Simulation summary

With hybrid DFT (HSE06), we obtain for polar Pca2₁ Hf0.5Zr0.5O2 containing Cr on 12.5% of cation sites together with compensating O-site vacancies on 3.12% of O sites (stress-free, one quasi-random Hf14Zr14Cr4O62 cell, single domain, axis 1 the long one and 3 along the polarization as counted from fluorite) (remark: not checked against measurements) a piezoelectric modulus e33 of -2.07 C/m², a piezoelectric modulus e31 of -1.78 C/m², a piezoelectric modulus e32 of -1.45 C/m², a piezoelectric modulus e15 of -0.27 C/m² and a piezoelectric modulus e24 of 0.38 C/m².

With DFT (PBEsol), we obtain for Y,Ti-codoped polar orthorhombic (Pca2_1) ZrO2 with Y on 12.5% and Ti on 6.25% of the cation sites and compensating vacancies on 3.12% of the O sites (stress-free, one quasi-random Zr26Y4Ti2O62 cell, single domain, axis 1 the long one and 3 along the polarization as counted from fluorite) (remark: not checked against measurements; the polar phase is strongly distorted) a piezoelectric modulus e33 of -0.54 C/m², a piezoelectric modulus e31 of -0.30 C/m², a piezoelectric modulus e32 of -0.57 C/m², a piezoelectric modulus e15 of 0.03 C/m² and a piezoelectric modulus e24 of 0.86 C/m².

With DFT (r2SCAN), we obtain for wurtzite GaN doped with 33.3% Yb on the cation sites (stress-free, one quasi-random Ga32Yb16N48 cell, single domain) (remark: not checked against measurements) a piezoelectric modulus e33 of 1.76 C/m², a piezoelectric modulus e31 of -0.58 C/m², a piezoelectric modulus e15 of -0.29 C/m² and an e31,f of -1.53 C/m².

With DFT (PBEsol), we obtain for wurtzite AlN doped with 4.17% B on the cation sites ((0001) film at -3% biaxial strain, one quasi-random Al46B2N48 cell, single domain) (remark: not checked against measurements) a piezoelectric modulus e33 of 1.01 C/m², a piezoelectric modulus e31 of -0.79 C/m², a piezoelectric modulus e15 of -0.54 C/m² and an e31,f of -1.04 C/m².

Calculations on Nb,N-codoped polar orthorhombic HfO2 (Pca2₁) with Nb on 12.5% of cation sites and N on 6.25% of anion sites (stress-free, one quasi-random Hf28Nb4O60N4 cell, single domain, axis 1 the long one and 3 along the polarization as counted from fluorite) with DFT (LDA) (remark: not checked against measurements) yield a piezoelectric modulus e33 of -1.26 C/m², a piezoelectric modulus e31 of -1.40 C/m², a piezoelectric modulus e32 of -1.36 C/m², a piezoelectric modulus e15 of -0.28 C/m² and a piezoelectric modulus e24 of 0.72 C/m².

With r²SCAN+rVV10, we obtain for wurtzite GaN doped with 8.33% B on the cation sites ((0001) film at +1% biaxial strain, one quasi-random Ga44B4N48 cell, single domain) (remark: not checked against measurements) a piezoelectric modulus e33 of 0.76 C/m², a piezoelectric modulus e31 of -0.28 C/m², a piezoelectric modulus e15 of -0.19 C/m² and an e31,f of -0.47 C/m².

Calculations on polar Pca2₁ Hf0.5Zr0.5O2 containing Sr on 3.12% of cation sites together with compensating O-site vacancies on 1.56% of O sites ((001) film at -3% biaxial strain, one quasi-random Zr16Hf15SrO63 cell, single domain, axis 1 the long one and 3 along the polarization as counted from fluorite) with DFT (LDA) (remark: not checked against measurements; functionals disagree widely) yield a piezoelectric modulus e33 of -0.91 C/m².

Calculations on polar Pca2₁ Hf0.5Zr0.5O2 containing Al on 12.5% of cation sites together with compensating O-site vacancies on 3.12% of O sites ((111) film at 0% biaxial strain, one quasi-random Hf14Zr14Al4O62 cell, single domain, axis 1 the long one and 3 along the polarization as counted from fluorite) with DFT (PBEsol) (remark: not checked against measurements; a more distorted form of the stress-free polar phase is lower; linear only in small strains) yield a piezoelectric modulus e33 of -2.78 C/m², a piezoelectric modulus e31 of -1.00 C/m², a piezoelectric modulus e32 of -1.57 C/m², a piezoelectric modulus e15 of -0.19 C/m² and a piezoelectric modulus e24 of 0.65 C/m².

With DFT (r2SCAN), we obtain for polar Pca2₁ ZrO2 containing In on 6.25% of cation sites together with compensating O-site vacancies on 1.56% of O sites (stress-free, one quasi-random Zr30In2O63 cell, single domain, axis 1 the long one and 3 along the polarization as counted from fluorite) (remark: not checked against measurements) a piezoelectric modulus e33 of -1.21 C/m², a piezoelectric modulus e31 of -1.69 C/m², a piezoelectric modulus e32 of -1.60 C/m², a piezoelectric modulus e15 of -0.20 C/m² and a piezoelectric modulus e24 of 0.70 C/m².

With DFT (LDA), we obtain for calcium- and hafnium-codoped wurtzite AlN, with 16.7% and 16.7% of cation sites occupied, respectively ((0001) film at 0% biaxial strain, one quasi-random Al32Ca8Hf8N48 cell, single domain) (remark: not checked against measurements) a piezoelectric modulus e33 of 2.00 C/m², a piezoelectric modulus e31 of -0.75 C/m², a piezoelectric modulus e15 of -0.35 C/m² and an e31,f of -1.91 C/m².

With DFT (r2SCAN), we obtain for zinc- and titanium-codoped wurtzite AlN, with 8.33% and 8.33% of cation sites occupied, respectively (stress-free, one quasi-random Al40Zn4Ti4N48 cell, single domain) (remark: not checked against measurements) a piezoelectric modulus e33 of 1.67 C/m², a piezoelectric modulus e31 of -0.56 C/m², a piezoelectric modulus e15 of -0.25 C/m² and an e31,f of -1.14 C/m².

With r²SCAN+rVV10, we obtain for sodium- and gallium-codoped wurtzite ZnO, with 25% and 25% of cation sites occupied, respectively (stress-free, one quasi-random Zn24Na12Ga12O48 cell, single domain) (remark: not checked against measurements; the gap is narrow, which makes responses unsure) a piezoelectric modulus e33 of 1.24 C/m², a piezoelectric modulus e31 of -0.55 C/m², a piezoelectric modulus e15 of -0.46 C/m² and an e31,f of -1.24 C/m².

Calculations on polar Pca2₁ Hf0.5Zr0.5O2 containing Sc on 12.5% of cation sites together with compensating O-site vacancies on 3.12% of O sites ((001) film at +2% biaxial strain, one quasi-random Hf14Zr14Sc4O62 cell, single domain, axis 1 the long one and 3 along the polarization as counted from fluorite) with r²SCAN+rVV10 (remark: not checked against measurements) yield a piezoelectric modulus e33 of -1.47 C/m², a piezoelectric modulus e31 of -1.77 C/m², a piezoelectric modulus e32 of -1.61 C/m², a piezoelectric modulus e15 of -0.24 C/m² and a piezoelectric modulus e24 of 0.53 C/m².

Calculations on polar orthorhombic (Pca21) HfO2 with uncompensated vacancies on 1.56% of the O sites ((001) film at 0% biaxial strain, Hf32O63 cell, single domain, axis 1 the long one and 3 along the polarization as counted from fluorite) with DFT (r2SCAN) (remark: not checked against measurements) yield a piezoelectric modulus e33 of -1.38 C/m², a piezoelectric modulus e31 of -1.72 C/m², a piezoelectric modulus e32 of -1.43 C/m², a piezoelectric modulus e15 of -0.27 C/m² and a piezoelectric modulus e24 of 0.63 C/m².

Calculations on magnesium- and molybdenum-codoped wurtzite AlN, with 25% and 8.33% of cation sites occupied, respectively (stress-free, one quasi-random Al32Mg12Mo4N48 cell, single domain) with hybrid DFT (HSE06) (remark: not checked against measurements) yield a piezoelectric modulus e33 of 1.74 C/m², a piezoelectric modulus e31 of -0.49 C/m², a piezoelectric modulus e15 of -0.25 C/m² and an e31,f of -1.21 C/m².

Calculations on La,Al-codoped polar orthorhombic (Pca2_1) ZrO2 with La on 3.12% and Al on 3.12% of the cation sites and compensating vacancies on 1.56% of the O sites (stress-free, one quasi-random Zr30LaAlO63 cell, single domain, axis 1 the long one and 3 along the polarization as counted from fluorite) with hybrid DFT (HSE06) (remark: not checked against measurements) yield a piezoelectric modulus e33 of -1.43 C/m², a piezoelectric modulus e31 of -1.79 C/m², a piezoelectric modulus e32 of -1.90 C/m², a piezoelectric modulus e15 of -0.29 C/m² and a piezoelectric modulus e24 of 0.53 C/m².

With r²SCAN+rVV10, we obtain for Y,F-codoped polar orthorhombic HfO2 (Pca2₁) with Y on 12.5% of cation sites and F on 6.25% of anion sites (stress-free, one quasi-random Hf28Y4O60F4 cell, single domain, axis 1 the long one and 3 along the polarization as counted from fluorite) (remark: not checked against measurements) a piezoelectric modulus e33 of -1.16 C/m², a piezoelectric modulus e31 of -1.10 C/m², a piezoelectric modulus e32 of -1.18 C/m², a piezoelectric modulus e15 of -0.14 C/m² and a piezoelectric modulus e24 of 0.61 C/m².

With DFT (PBEsol), we obtain for polar orthorhombic (Pca21) ZrO2 with Sc on 6.25% of the cation sites and compensating vacancies on 1.56% of the O sites ((111) film at -3% biaxial strain, one quasi-random Zr30Sc2O63 cell, single domain, axis 1 the long one and 3 along the polarization as counted from fluorite) (remark: not checked against measurements) a piezoelectric modulus e33 of -2.33 C/m², a piezoelectric modulus e31 of -0.53 C/m², a piezoelectric modulus e32 of -2.07 C/m², a piezoelectric modulus e15 of -0.05 C/m² and a piezoelectric modulus e24 of 0.85 C/m².

Calculations on polar orthorhombic HfO2 containing Zr on 50% of the cation sites in a planar arrangement, adjacent cation planes normal to the b axis being filled in turn (stress-free, Hf16Zr16O64 cell, single domain, axis 1 the long one and 3 along the polarization as counted from fluorite) with r²SCAN+rVV10 (remark: not checked against measurements) yield a piezoelectric modulus e33 of -1.53 C/m², a piezoelectric modulus e31 of -1.60 C/m², a piezoelectric modulus e32 of -1.65 C/m², a piezoelectric modulus e15 of -0.24 C/m² and a piezoelectric modulus e24 of 0.68 C/m².

Calculations on wurtzite AlN doped with 25% Sc on the cation sites ((0001) film at 0% biaxial strain, one quasi-random Al36Sc12N48 cell, single domain) with DFT (PBEsol) (remark: not checked against measurements) yield a piezoelectric modulus e33 of 2.37 C/m², a piezoelectric modulus e31 of -0.75 C/m², a piezoelectric modulus e15 of -0.28 C/m² and an e31,f of -2.10 C/m².

With r²SCAN+rVV10, we obtain for polar orthorhombic (Pca21) HfO2 with Ca on 3.12% of the cation sites and compensating vacancies on 1.56% of the O sites ((111) film at -3% biaxial strain, one quasi-random Hf31CaO63 cell, single domain, axis 1 the long one and 3 along the polarization as counted from fluorite) (remark: not checked against measurements) a piezoelectric modulus e33 of -2.07 C/m², a piezoelectric modulus e31 of -0.97 C/m², a piezoelectric modulus e32 of -1.73 C/m², a piezoelectric modulus e15 of -0.08 C/m² and a piezoelectric modulus e24 of 0.66 C/m².

With DFT (PBEsol), we obtain for wurtzite Al0.75Sc0.25N doped with 8.33% Ga on the cation sites ((0001) film at -3% biaxial strain, one quasi-random Al32Sc12Ga4N48 cell, single domain) (remark: not checked against measurements) a piezoelectric modulus e33 of 1.32 C/m², a piezoelectric modulus e31 of -0.78 C/m², a piezoelectric modulus e15 of -0.51 C/m² and an e31,f of -1.35 C/m².

With DFT (LDA), we obtain for anion-doped polar o-HfO2 with 3.12% of the anion sites occupied by N and 1.56% of the O sites vacant as charge compensation ((001) film at +2% biaxial strain, Hf32O61N2 cell, single domain, axis 1 the long one and 3 along the polarization as counted from fluorite) (remark: not checked against measurements) a piezoelectric modulus e33 of -1.70 C/m², a piezoelectric modulus e31 of -1.96 C/m², a piezoelectric modulus e32 of -1.39 C/m², a piezoelectric modulus e15 of -0.36 C/m² and a piezoelectric modulus e24 of 0.53 C/m².

With DFT (r2SCAN), we obtain for magnesium- and silicon-codoped wurtzite Al0.67Sc0.33N, with 8.33% and 8.33% of cation sites occupied, respectively (stress-free, one quasi-random Al24Sc16Si4Mg4N48 cell, single domain) (remark: not checked against measurements) a piezoelectric modulus e33 of 2.47 C/m², a piezoelectric modulus e31 of -0.69 C/m², a piezoelectric modulus e15 of -0.24 C/m² and an e31,f of -2.28 C/m².